Computed values

Compound  Symmetry  Functional  Result
monoclinic Fe₃CaTl₂F₁₂  C2/m  r²SCAN+U  formation enthalpy -2.7 eV atom⁻¹
tetragonal Ir₂MgSi₂  I4/mmm  r2SCAN meta-GGA  ⟨V_Bader⟩(Mg) 6.2 Å3; ⟨V_Bader⟩(Ir) 28.2 Å3; ⟨V_Bader⟩(Si) 7.7 Å3